Computed values

Crystal & Space group & Case & Functional & Remark & Result \\
\hline
reaction Ni(CH2CHCH2)(Cp)* → Ni(CH2CHCH2)* + (Cp)* on Al/Ni-terminated NiAl(110) precovered with 4.3 C2H5 per nm² & - & supercell area of 0.94 nm² & harmonic transition-state theory on RPBE//rev-vdW-DF2 & the layer rearranges into a higher form than its reference, and a lower one may exist; a lower path, on which other bonds change too, may exist; a lower path may have been missed; only an estimate, as no saddle converged; may be too fast, as any rise to the separated fragments isn't counted & decadic logarithm of the reactive sticking coefficient at 300 °C in the absence of blocking by the layer -46.9 \\
adsorbate-free Ge(100) with buckled Ge-Ge dimers in a p(2×2) arrangement & - & C atom (bonded to O and 2 Co) of intact adsorbed dicobalt hexacarbonyl tert-butylacetylene, surface concentration Γ = 0.78 nm⁻² & PBEsol ΔSCF on r2SCAN+rVV10 geometries & not checked against measurements; partly dissociated, with a bond stretched by over 18%; less sure, as electrons probably drifted into a level that the hole pulls down & core-level C 1s binding-energy shift (relative to C bonded to O and Co in gaseous CCTBA, a mean over 6 such atoms) -1.86 eV \\
AlP & F-43m & (111) surface plane, asymmetric Al/P-terminated (1×1) slab, 19.0 Å thick, cut across a 2.37 Å interlayer gap and relaxed, top Al atom of the Al face & DFT-r2SCAN & may depend on the slab's thickness & out-of-plane displacement Δz from the bulk site (positive outward) -0.08 Å; displacement parallel to the surface from the ideal bulk site 0.00 Å; q_Bader 1.68 e; shortest aluminum-phosphorus distance 2.339 Å; atomic magnetic moment 0.14 μB \\
Ru atom inserted into amorphous SiBCN containing 8% H & - & total charge +1, sample mean over the set of cells & PBEsol on r2SCAN geometries & not checked against measurements; the glass is a bond-switching model; the guest binds to a flaw of the glass in some cells; a lower path may be missing; charge or spin leaves the guest in some cells; an electronic state is unsure & energy barrier to migrate 10 Å from the most stable site 2.92 eV \\
CO on H-terminated GaN(0001) with 0.75 ML H relative to the top-layer Ga atoms & - & non-dissociative adsorption, θ = 0.95 nm⁻² & ωB97M-V//r2SCAN+rVV10 & not checked against measurements; the slab has an unscreened polarization field & adsorbate binding energy E_b (more negative = stronger binding) -0.76 eV \\
otherwise H-covered 3C-SiC(001)-2×1 & - & reaction SiF4(g) → SiF3* + F* (dissociative adsorption) at the two atoms of one dimer (bare Si and bare Si), 1.52 nm² supercell & RPBE//r2SCAN+rVV10 & not checked against measurements & binding energy before reaction (negative if bound) 0.16 eV; energy change on going from the separated reactants to the product -1.94 eV \\
Co(CO)4* → Co(CO)3* + CO* on CH3-precovered (5.1 nm⁻²) Co/Si-terminated CoSi(100) & - & supercell area of 1.17 nm² & RPBE//rev-vdW-DF2 & the barrier may be too low, as DFT didn't follow the whole path; no saddle was found on the path & E_max of the proposed path vs. gas-phase reactant -0.25 eV \\
unmodified rhenium (0001) & - & ordered monolayer of the phosphonic acid C6H7O3P (R-PO(OH)2 → RPO3H* + ½ H2, R = phenyl), grafting density 3.81 molecules/nm², 2 per simulation cell & rev-vdW-DF2 & this kind of calculation missed its lab check; such tilts were far too large & mean tilt angle θ of the tails relative to the surface normal 2 deg \\
InP & F-43m & ordered alloy with Cd on 1 of 8 In sites, neutral In7CdP8 cell of symmetry F-43m, in shear on (111) along [11-2], other stresses relaxed & DFT-r2SCAN & - & strain energy at 1.4% shear strain 0.3 meV per atom; strain energy at 3.5% shear strain 1.8 meV per atom; strain energy at 7% shear strain 7.3 meV per atom; strain energy at 10.5% shear strain 16.2 meV per atom; strain energy at 14% shear strain 28.3 meV per atom; strain energy at 17.5% shear strain 43.4 meV per atom \\
gas-phase dissociation ScCp2H⁻ → ScCp2 + H⁻ & - & - & ωB97M-V//ωB97X-D3(BJ) & not checked against measurements & E_diss at 0 K 2.39 eV \\
gaseous CH2(SiH3)2 & - & name: 1,3-disilapropane & G0W0@ωB97X-D3(BJ)//ωB97X-D3(BJ) & not checked against measurements & vertical ionization energy from occupied level 9 (counted from the HOMO, degenerate levels as one) 22.8 eV \\
amorphous mixed oxide of indium, gallium and zinc in the atomic proportions 1:1:4 & - & Zn atom (bonded to 4 O at 1.88 to 2.04 Å), non-defective cell, melt-quench realization 5 & HSE06 on r2SCAN geometries & such values missed their lab check; a learned potential made the glass & C_Q(⁶⁷Zn) -26.7 MHz \\
α-cristobalite SiO2(101) surface with 4.9 single silanol groups per nm² & - & band of the Si-O stretch of OH bonded to Si (mixed with the motion of the slab's own bonds; the higher in wavenumber of 2 such; 3 modes per cell) at the reacting site before the step O-Hf(C5H5)2Cl* + H2O → O-Hf(C5H5)2(OH)* + HCl (earlier: HfCp2Cl2 binds at O-H and loses Cl as HCl), 1.6 nm² surface cell & r2SCAN+rVV10 & such values missed their lab check in r2SCAN+rVV10 & intensity-weighted centroid of the harmonic frequencies 955 cm-1; ν̃_harm with H replaced by ²H 935 cm-1 \\
reaction SiHCl3* → SiHCl2* + Cl* on Si-terminated NbSi2(10-12) precovered with 7.8 CH3 per nm² & - & supercell area of 1.53 nm² & rev-vdW-DF2 & not checked against measurements; the surface itself rearranges; may include a further rebuilding of the surface & reaction energy E_rxn, non-interacting separate adsorbates -0.29 eV \\
Ge dangling bond (backed by two Ge and one O) with added O near the interface of GeO2 on Ge(001) & - & located in Ge, interface 1 at a distance of 0.8 Å & DFT-r2SCAN & one site in one model; shallow levels aren't counted; a lower structure may be missing; the passivant also bonds to other atoms; its depth differs with its charge & q for all E_F within the Ge band gap -1 e \\
pristine bixbyite Y2O3(111) surface & - & reaction Y* + 3 HCl(g) + en(g) → Y vacancy holding 3 H + YCl3(en)(g) (en = ethylenediamine) at a top Y atom (originally bonded to 5 O), 1.94 nm² supercell & r2SCAN+rVV10 & not checked against measurements & net reaction energy per atom removed -2.65 eV \\
the reaction AlH(N(CH3)2)2* → Al(N(CH3)2)2* + H* on Al/Cu-terminated θ-CuAl2(101) & - & - & RPBE//rev-vdW-DF2 & this method puts whole depositions too far uphill & reaction energy E_rxn, non-interacting separate adsorbates 0.06 eV \\
clean Al(100) surface after uptake of 9.4 S atoms/nm² & - & reaction 1/2 S2(g) → S(surface), 1.27 nm² supercell & RPBE//r2SCAN+rVV10 & r2SCAN+rVV10 missed its lab check; a rebuilt layer, which a real surface needn't reach & mean reaction energy between zero coverage and this coverage -2.06 eV; mean energy of reaction for raising the coverage from 6.3 per nm² to this value -1.83 eV \\
GaAlAs2 (P-4m2) containing 1.4×10²¹ C atoms/cm³ in place of 12.5% of the Al atoms & - & ordered alloy, periodic dopants in charge state q = 0, undoped lattice parameters from r2SCAN, w/o SOC & LAK on r2SCAN geometries & not checked against measurements & calculated average energy above E_v of the dopant-induced gap band in the minority-spin channel 1.56 eV; calculated onset of the impurity band in the gap (minority spin, VBM set to zero) 1.09 eV; calculated energy above E_v of the top of the minority-spin impurity band in the band gap 1.72 eV; minority-spin in-gap impurity band filling 11 %; percentage carbon character of the dopant-induced in-gap band in the minority spin channel 20 %; in-gap IB weight on the NN atoms of C (minority spin, ↓) 37 % \\
beta-Ga2O3 & C2/m & Na on Ga's site, on the Ga site with 6 O neighbours at a mean 2.00 Å, net spin 1 μB at charge +1 and 0 μB at charge 0 & DFT-HSE06 & - & mass-weighted displacement ΔQ between charge states +1 and 0 2.81 amu^½ Å; maximum displacement of any atom between the q = +1 and q = 0 geometries 0.21 Å \\
the reaction CF3CHO* → CF3CO* + H* on Ir(100) & - & - & harmonic transition-state theory on optB88-vdW//rev-vdW-DF2 & the same calculation in rev-vdW-DF2 missed its lab check on barriers; no saddle was found on the path & log10 k_b (s⁻¹ per site, unit coverages) at 300 °C 5.0; log10 of the reactive sticking probability at 300 °C 0.0 \\
gaseous GeBr2I & - & name: dibromoiodogermyl radical & binary-encounter-Bethe (BEB) theory on Hartree-Fock orbitals with an ωB97M-V threshold & this method missed its lab check & maximum total electron ionization cross section σ_max 15.9 Å² \\
hydroxyl-covered (0001) face of alpha-Al2O3 with 15.3 bridged OH groups/nm² & - & band of the O-H stretch of hydrogen-bonded OH bonded to two Al (the highest in wavenumber of 4 such; one mode per cell) at the reacting site after the step O-H* + (O)2HfCl2* → (O)3HfCl* + HCl (earlier: HfCl4 binds at O-H and loses Cl as HCl, then the grafted group loses Cl as HCl to another O-H), 1.4 nm² surface cell & r2SCAN+rVV10 & such values missed their lab check in r2SCAN+rVV10; the product may have lower forms & wave number (harmonic) 3834 cm-1; ν̃_harm with H replaced by ²H 2792 cm-1 \\
bare, unpassivated (001) surface of the monoclinic polymorph of HfO2 & - & C atom (bonded to 3 H and Si; one of 3 alike) of intact adsorbed SiHMe3, surface concentration Γ = 0.95 nm⁻² & r2SCAN ΔSCF on r2SCAN+rVV10 geometries & not checked against measurements; the surface is metastable, as it has a lower form; at best metastable, as a reacted form is lower & core-level C 1s binding-energy shift (relative to C bonded to 3 H and Si in gaseous SiHMe3) 0.00 eV; initial-state part of the C 1s shift (relative to C bonded to 3 H and Si in gaseous SiHMe3) 0.99 eV; final-state (screening) part of the C 1s shift (relative to C bonded to 3 H and Si in gaseous SiHMe3) -0.99 eV \\
aqueous-phase rupture of the Si–O linkage by H3PO4 in gallium silicate modeled as the cluster SiF3-OGa(OH)2(H2O) & - & with 3 extra explicit water molecules and 1 M etchant, via an associative route & LC-ωPBE-D3(BJ)/SMD//B3LYP-D4 & this method missed its lab check; the metal has fewer neighbors than in many solids, so may react far more easily than its film; the metal may hold too few waters; forms with a further bridge, which can be much lower, were left out & largest free energy barrier at 25 °C measured from the reactants or any preceding minimum 35.1 kJ mol⁻¹; lg(k/s⁻¹) per bond from Eyring theory at 25 °C and c(etchant) = 1 mol/L 6.6 \\
Mn-doped SiGe (F-43m, 3.7×10²⁰ cm⁻³, 1.56% of Si sites substituted) & - & ordered alloy, periodic dopants in charge state q = 0, undoped lattice parameters from r2SCAN, w/o SOC & LAK on r2SCAN geometries & not checked against measurements & net magnetisation per impurity atom 3 μB; local spin moment m_Mn 3.75 μB; magnetic moment on the nearest neighbors of Mn -0.49 μB \\
amorphous In-Zn-O with In:Zn = 2:1 & - & O atom (bonded to 1 In and 3 Zn; 2.87 Å from the defect) at interstitial H (charge -1; as a hydroxyl; nearest metals Zn at 2.5 Å, Zn at 2.6 Å, Zn at 2.6 Å, In at 2.7 Å and In at 2.8 Å) & LAK on r2SCAN geometries & such values missed their lab check; a learned potential made the glass; it may ionize in a larger cell; metals trap two of the electrons, and in HSE06 such forms are almost never as stable as charge +1 & ¹⁷O C_Q -2.12 MHz \\
Cl_O in amorphous In-Ga-Zn-O (In:Ga:Zn = 3:1:1) & - & O site originally coordinated by Zn (2.07 Å) and three In (2.12, 2.16 and 2.22 Å) & HSE06 (relaxed in HSE06) & a learned potential made the glass; not checked against measurements; one site in one model & Fermi level, counted upwards from the conduction band minimum, at which the ion takes two electrons and parts into a neutral O vacancy and a distant ion (charge +1) 0.39 eV \\
Ga-terminated GaAs(001) capped with Al2O3 & - & Ga dangling bond (backed by two As and one O) with added Cl (charge 0; 0.2 Å into the GaAs from the interface; nearest its centre are Cl at 1.1 Å, Ga at 1.1 Å and O at 2.4 Å) in a stack & PBEsol on HSE06 geometries & atoms' shifts narrowly missed their lab check; one small model of the interface & initial-state contribution to the defect-induced O 1s binding-energy shift of an atom 4.0 Å from the defect's center -0.09 eV; initial-state contribution to the defect-induced O 1s binding-energy shift of an atom 4.1 Å from the defect's center -0.12 eV; initial-state contribution to the defect-induced Ga 2p binding-energy shift of an atom 4.2 Å from the defect's center 0.10 eV; initial-state contribution to the defect-induced As 3d binding-energy shift of an atom 4.2 Å from the defect's center 0.00 eV; initial-state contribution to the defect-induced Ga 2p binding-energy shift of an atom 4.7 Å from the defect's center 0.05 eV \\
Hf0.5Zr0.5O2 (Pca2₁) doped with Sn at 6.25% of the cation sublattice & - & ε = 0% (biaxial), (001) film, Hf15Zr15Sn2O64 SQS supercell, uniform P reversal along the tetragonal-mediated path & HSE06 on r2SCAN+rVV10 geometries & - & calculated band-gap energy (at the transition state) 5.7 eV \\
TiSi2 & Fddd & V_Ti–I complex, 4 Ti and 10 Si around I, one Si hop giving V_Si + Si_Ti, vacancy E_f included, relative to I in I2(g) and removed Ti in its elemental phase & DFT-r2SCAN & not checked against measurements & E_sol (no ZPE) 6.59 eV; ZPE-corrected solution energy 6.62 eV \\
HF-mediated Ga–N bond scission in the GaN model cluster GaCl2(H2O)-NHGa(OH)2(H2O) in water & - & 3 additional explicit waters, etchant concentration 1 mol/L, via initial coordination of the entering group to the metal & LC-ωPBE-D3(BJ)/SMD//B3LYP-D4 & this method missed its lab check; includes the metal's uptake of water; the metal may hold too few waters; forms with a further bridge, which can be much lower, were left out & free energy of the pre-reaction complex with respect to the isolated reactants at 25 °C -2.8 kJ mol⁻¹; relative Gibbs energy of TS1 (Ga-F formation, 25 °C, separated reactants taken as zero) 24.9 kJ mol⁻¹; relative Gibbs energy ΔG of the intermediate (bond uncleaved, incoming non-water group bound to the metal, 25 °C, separated reactants as zero) -13.5 kJ mol⁻¹; Gibbs free energy change ΔG on going from the separated reactants to the second TS (Ga–N scission) at 25 °C 52.0 kJ mol⁻¹; ΔG of the product complex vs. separated reactants (25 °C) -33.9 kJ mol⁻¹ \\